Calculations on *MoOF<sub>4</sub> + *Zn → *MoOF<sub>3</sub> + *ZnF on Mo(110) with optB88-vdW//rev-vdW-DF2 (remark: the same calculation in rev-vdW-DF2 missed its lab check; only an estimate, as no saddle converged; further bonds break past the saddle) yield a reaction barrier referenced to the separately adsorbed reactants of 0.49 eV.